{"formula": "Σ21 (111) twist grain boundary in rock-salt TiN", "xc": "r2SCAN + Landauer transport", "remark": "this method missed its lab check on pure metals' clean boundaries; may not be converged", "resistance–area product (RA) [fΩ m²]": 0.936, "mean electron reflection probability [%]": 55.3, "area-normalized Landauer conductance [×10¹⁵ S/m²]": 0.5909}
{"formula": "W/W via interface, bcc (110) on both sides, with 12.3 Cl atoms/nm² at the interface", "case": "listed from the bottom up, close-packed rows parallel", "xc": "PBEsol + Landauer transport", "remark": "the same calculation in r2SCAN missed its lab check on sharp joins of pure metals; an idealized interface; a lower structure may exist", "resistance–area product (RA) [fΩ m²]": 90.3, "mean electron reflection probability [%]": 98.8, "area-normalized Landauer conductance [×10¹⁵ S/m²]": 0.01094}
{"formula": "Σ51 (117)[1-10] symmetric tilt grain boundary in fcc Al", "xc": "PBEsol + Landauer transport", "remark": "the same calculation in r2SCAN missed its lab check", "resistance–area product (RA) [fΩ m²]": 0.273, "mean electron reflection probability [%]": 29.5, "area-normalized Landauer conductance [×10¹⁵ S/m²]": 1.081}
{"formula": "Σ67 (337)[1-10] symmetric tilt grain boundary in rock-salt ZrN", "xc": "r2SCAN + Landauer transport", "remark": "this method missed its lab check on pure metals' clean boundaries; a lower structure may exist; may not be converged", "resistance–area product (RA) [fΩ m²]": 2.14, "mean electron reflection probability [%]": 70.6, "area-normalized Landauer conductance [×10¹⁵ S/m²]": 0.3307}
{"formula": "Σ73 (11 5 0)[001] symmetric tilt grain boundary in bcc Mo", "xc": "LAK + Landauer transport", "remark": "the same calculation in r2SCAN missed its lab check", "resistance–area product (RA) [fΩ m²]": 0.932, "mean electron reflection probability [%]": 52.2, "area-normalized Landauer conductance [×10¹⁵ S/m²]": 0.5602}
{"formula": "the (103)[010] symmetric tilt grain boundary in C11b MoSi2", "xc": "r2SCAN + Landauer transport", "remark": "this method missed its lab check on pure metals' clean boundaries; sensitive to the cell, as the crystal has few channels", "resistance–area product (RA) [fΩ m²]": 8.37, "mean electron reflection probability [%]": 53.6, "area-normalized Landauer conductance [×10¹⁵ S/m²]": 0.06404}
{"formula": "superlattice extrinsic stacking fault on (1 1 1) with displacement vector 1/3[-1 -1 2] on each of two planes in L12 Al3Lu", "xc": "PBEsol + Landauer transport", "remark": "the same calculation in r2SCAN missed its lab check on pure metals' clean boundaries", "resistance–area product (RA) [fΩ m²]": 0.924, "mean electron reflection probability [%]": 34.8, "area-normalized Landauer conductance [×10¹⁵ S/m²]": 0.3765}
{"formula": "C54 TiSi2 22° (-1 0 -5)/(1 0 2) asymmetric GB", "case": "with a the shortest axis and c the longest", "xc": "r2SCAN + Landauer transport", "remark": "this method missed its lab check on pure metals' clean boundaries", "resistance–area product (RA) [fΩ m²]": 1.86, "R̄ (incident from (-1 0 -5) grain) [%]": 50.5, "R̄ (incident from (1 0 2) grain) [%]": 53.7, "area-normalized Landauer conductance [×10¹⁵ S/m²]": 0.2803}
{"formula": "Σ15 (5-12)[11-2] symmetric tilt grain boundary in CsCl-type NiAl", "xc": "LAK + Landauer transport", "remark": "the same calculation in r2SCAN missed its lab check on pure metals' clean boundaries", "resistance–area product (RA) [fΩ m²]": 0.572, "mean electron reflection probability [%]": 36.6, "area-normalized Landauer conductance [×10¹⁵ S/m²]": 0.6406}
{"formula": "Σ35 (513)[11-2] symmetric tilt grain boundary in rock-salt TiC", "xc": "PBEsol + Landauer transport", "remark": "the same calculation in r2SCAN missed its lab check on pure metals' clean boundaries", "resistance–area product (RA) [fΩ m²]": 8.72, "mean electron reflection probability [%]": 73.7, "area-normalized Landauer conductance [×10¹⁵ S/m²]": 0.08447}
{"formula": "fcc Cu(001) / fcc Ir(001) interface", "case": "listed from the bottom up, matched at 10:9 surface cells, strained by up to 1%, each crystal's close-packed rows turned from the last one's by 18°", "xc": "r2SCAN + Landauer transport", "remark": "this method missed its lab check; an idealized interface", "resistance–area product (RA) [fΩ m²]": 0.837, "average reflection probability R for electrons incident from the lower Cu side [%]": 40.6, "mean reflection coefficient for electrons arriving from the top Ir layer [%]": 68.6, "area-normalized Landauer conductance [×10¹⁵ S/m²]": 0.6522}
{"formula": "Σ3 (110)/(114)[1-10] asymmetric tilt grain boundary in CsCl-type RuAl", "xc": "r2SCAN + Landauer transport", "remark": "this method missed its lab check on pure metals' clean boundaries", "resistance–area product (RA) [fΩ m²]": 1.34, "R̄ (incident from (110) grain) [%]": 64.9, "R̄ (incident from (114) grain) [%]": 63.5, "area-normalized Landauer conductance [×10¹⁵ S/m²]": 0.4788}
{"formula": "Σ9(221) symmetric [1-10] tilt boundary in face-centered cubic silver", "xc": "LAK + Landauer transport", "remark": "the same calculation in r2SCAN missed its lab check", "resistance–area product (RA) [fΩ m²]": 0.236, "mean electron reflection probability [%]": 17.3, "area-normalized Landauer conductance [×10¹⁵ S/m²]": 0.7311}
{"formula": "Al substituting for Sc at the asymmetric 35.4° grain boundary (1 -4 1)/(-11 -4 5) (Σ27) in L12 Al3Sc", "case": "lowest arrangement found, 1.88 antisite atoms per nm²", "xc": "PBEsol + Landauer transport", "remark": "the same calculation in r2SCAN missed its lab check on pure metals' clean boundaries", "resistance–area product (RA) [fΩ m²]": 1.69, "R̄ (incident from (1 -4 1) grain) [%]": 49.7, "R̄ (incident from (-11 -4 5) grain) [%]": 48.6, "area-normalized Landauer conductance [×10¹⁵ S/m²]": 0.2916}
{"formula": "the Σ99 (557)[1-10] symmetric tilt grain boundary in fcc Au", "xc": "PBEsol + Landauer transport", "remark": "the same calculation in r2SCAN missed its lab check; a lower structure may exist; may depend on the cell's size; the boundary changed form in its last relaxation", "resistance–area product (RA) [fΩ m²]": 0.219, "mean electron reflection probability [%]": 15.7, "area-normalized Landauer conductance [×10¹⁵ S/m²]": 0.7138}
{"formula": "C54 TiSi2(001) / about 5 Å of melt-quenched TaN / C54 TiSi2(001) junction", "case": "the lowest in energy of 3 small samples, listed from the bottom up, close-packed rows parallel, with a the shortest axis and c the longest", "xc": "PBEsol + Landauer transport", "remark": "the same calculation in r2SCAN missed its lab check on sharp joins of pure metals; a learned potential made the glass; the film is partly ordered; the film has reacted with the leads", "resistance–area product (RA) [fΩ m²]": 4.08, "mean electron reflection probability [%]": 68.7, "area-normalized Landauer conductance [×10¹⁵ S/m²]": 0.1682}
{"formula": "Σ17 (334)[1-10] symmetric tilt grain boundary in bcc Ta", "xc": "r2SCAN + Landauer transport", "remark": "this method missed its lab check; may include another fault beside the boundary; a lower structure may exist; may not be converged", "resistance–area product (RA) [fΩ m²]": 0.657, "mean electron reflection probability [%]": 53.0, "area-normalized Landauer conductance [×10¹⁵ S/m²]": 0.8073}
{"formula": "fcc-Ir(111)/melt-quenched-TaN/fcc-Ir(111) stack with a barrier of about 5 Å", "case": "the lowest in energy of 3 small samples, listed from the bottom up, close-packed rows parallel, the two leads twinned", "xc": "PBEsol + Landauer transport", "remark": "the same calculation in r2SCAN missed its lab check on sharp joins of pure metals; a learned potential made the glass", "resistance–area product (RA) [fΩ m²]": 4.64, "mean electron reflection probability [%]": 90.0, "area-normalized Landauer conductance [×10¹⁵ S/m²]": 0.1938}
{"formula": "the Σ57 (445)[1-10] symmetric tilt grain boundary in CsCl-type IrAl", "xc": "PBEsol with spin–orbit coupling + Landauer transport", "remark": "the same calculation in r2SCAN missed its lab check on pure metals' clean boundaries; may not be converged", "resistance–area product (RA) [fΩ m²]": 8.95, "mean electron reflection probability [%]": 73.3, "area-normalized Landauer conductance [×10¹⁵ S/m²]": 0.08191}
{"formula": "hcp/hcp Ti/Ru (0001) heterointerface", "case": "mean of 3 small samples, listed from the bottom up, matched at 13:16 surface cells, strained by up to 1.1%, each crystal's close-packed rows turned from the last one's by 14°, with about 25% of the atoms exchanged at random between the two interfacial planes", "xc": "r2SCAN + Landauer transport", "remark": "this method missed its lab check on sharp joins of pure metals; the mixing is imposed, and needn't be stable; may not be converged", "resistance–area product (RA) [fΩ m²]": 1.87}
{"formula": "bcc Mo(110) / 7.1 N atoms per nm² / bcc W(110) junction", "case": "listed from the bottom up, strained by up to 0.3%, close-packed rows parallel", "xc": "LAK + Landauer transport", "remark": "the same calculation in r2SCAN missed its lab check on sharp joins of pure metals; an idealized interface", "resistance–area product (RA) [fΩ m²]": 1.14, "average reflection probability R for electrons incident from the lower Mo side [%]": 61.1, "mean reflection coefficient for electrons arriving from the top W layer [%]": 38.1, "area-normalized Landauer conductance [×10¹⁵ S/m²]": 0.4334}
{"formula": "Cu/Cu via interface, fcc (111) on both sides, with 45.2 O atoms/nm² at the interface", "case": "listed from the bottom up, close-packed rows parallel, the two leads aligned", "xc": "LDA + Landauer transport", "remark": "the same calculation in r2SCAN missed its lab check on sharp joins of pure metals; an idealized interface; its magnetic state is unsure; a lower structure may exist", "resistance–area product (RA) [fΩ m²]": 11.5, "mean electron reflection probability [%]": 92.8, "area-normalized Landauer conductance [×10¹⁵ S/m²]": 0.08057}
{"formula": "fcc Cu(111) / one sheet of graphene / hcp Ru(0001) junction", "case": "listed from the bottom up, matched at 16:16:13 surface cells, strained by up to 1.8%, each crystal's close-packed rows turned from the last one's by 0° then 14°, taking the sheet's zigzag rows", "xc": "r2SCAN + Landauer transport", "remark": "this method missed its lab check on sharp joins of pure metals; an idealized interface", "resistance–area product (RA) [fΩ m²]": 3.90, "average reflection probability R for electrons incident from the lower Cu side [%]": 80.9, "mean reflection coefficient for electrons arriving from the top Ru layer [%]": 87.1, "area-normalized Landauer conductance [×10¹⁵ S/m²]": 0.2154}
{"formula": "Σ13 (320)[001] symmetric tilt grain boundary in fluorite NiSi2", "xc": "r2SCAN + Landauer transport", "remark": "this method missed its lab check on pure metals' clean boundaries", "resistance–area product (RA) [fΩ m²]": 3.63, "mean electron reflection probability [%]": 66.2, "area-normalized Landauer conductance [×10¹⁵ S/m²]": 0.1821}
{"formula": "hcp Ru(0001) / Ta-terminated CuAl2-type Ta2Si(110) junction", "case": "listed from the bottom up, matched at 13:4 surface cells, strained by up to 1.8%, each crystal's close-packed rows turned from the last one's by 15°", "xc": "LAK + Landauer transport", "remark": "the same calculation in r2SCAN missed its lab check on sharp joins of pure metals; an idealized interface; may not be converged; a lower structure may exist", "resistance–area product (RA) [fΩ m²]": 3.31, "average reflection probability R for electrons incident from the lower Ru side [%]": 87.5, "mean backscattering probability for electrons from the upper Ta2Si [%]": 51.0, "area-normalized Landauer conductance [×10¹⁵ S/m²]": 0.2089}
{"formula": "fcc-Al(111)/CsCl-structured RhAl(110) heterointerface", "case": "listed from the bottom up, matched at 13:7 surface cells, strained by up to 1.3%, close-packed rows parallel", "xc": "LAK + Landauer transport", "remark": "the same calculation in r2SCAN missed its lab check on sharp joins of pure metals; an idealized interface", "resistance–area product (RA) [fΩ m²]": 2.12, "average reflection probability R for electrons incident from the lower Al side [%]": 80.7, "mean backscattering probability for electrons from the upper RhAl [%]": 31.8, "area-normalized Landauer conductance [×10¹⁵ S/m²]": 0.2656}
{"formula": "(20-25)[1-210] symmetrical tilt boundary in hexagonal close-packed rhenium", "xc": "PBEsol with spin–orbit coupling + Landauer transport", "remark": "the same calculation in r2SCAN missed its lab check; a lower structure may exist", "resistance–area product (RA) [fΩ m²]": 1.17, "mean electron reflection probability [%]": 54.0, "area-normalized Landauer conductance [×10¹⁵ S/m²]": 0.4625}
{"formula": "asymmetric 41.0° grain boundary (1 -11 7)/(3 -3 1) (Σ57) in fluorite CoSi2", "xc": "LAK + Landauer transport", "remark": "the same calculation in r2SCAN missed its lab check on pure metals' clean boundaries; a form of nearly equal energy has another resistance", "resistance–area product (RA) [fΩ m²]": 2.45, "R̄ (incident from (1 -11 7) grain) [%]": 66.0, "R̄ (incident from (3 -3 1) grain) [%]": 66.3, "area-normalized Landauer conductance [×10¹⁵ S/m²]": 0.2697}
{"formula": "Σ13 (31-40)[0001] symmetric tilt grain boundary in hcp Hf", "xc": "r2SCAN + Landauer transport", "remark": "this method missed its lab check; may depend on the cell's size", "resistance–area product (RA) [fΩ m²]": 4.19, "mean electron reflection probability [%]": 68.3, "area-normalized Landauer conductance [×10¹⁵ S/m²]": 0.1631}
{"formula": "hcp Ru(0001) / ~10 Å melt-quenched Ta2N / hcp Ru(0001) junction", "case": "the lowest in energy of 3 small samples, listed from the bottom up, close-packed rows parallel", "xc": "PBEsol + Landauer transport", "remark": "the same calculation in r2SCAN missed its lab check on sharp joins of pure metals; a learned potential made the glass; the film is partly ordered", "resistance–area product (RA) [fΩ m²]": 3.10, "mean electron reflection probability [%]": 83.9, "area-normalized Landauer conductance [×10¹⁵ S/m²]": 0.2710}
{"formula": "Si-terminated fluorite CoSi2(111) / 4 atomic planes of bcc Ta(110) / Si-terminated fluorite CoSi2(111) junction", "case": "listed from the bottom up, matched at 5:8:5 surface cells, strained by up to 1%, each crystal's close-packed rows turned from the last one's by 25° then 25°, the two leads aligned", "xc": "LAK + Landauer transport", "remark": "the same calculation in r2SCAN missed its lab check on sharp joins of pure metals; an idealized interface", "resistance–area product (RA) [fΩ m²]": 2.46, "mean electron reflection probability [%]": 66.9, "area-normalized Landauer conductance [×10¹⁵ S/m²]": 0.2717}
{"formula": "contact between two (0001) faces of VSi2 in the C40 structure with 7 fluorine atoms per square nanometer in between", "case": "listed from the bottom up, close-packed rows parallel", "xc": "r2SCAN + Landauer transport", "remark": "this method missed its lab check on sharp joins of pure metals; an idealized interface; its magnetic state is unsure; a lower structure may exist", "resistance–area product (RA) [fΩ m²]": 7.53, "mean electron reflection probability [%]": 74.9, "area-normalized Landauer conductance [×10¹⁵ S/m²]": 0.09953}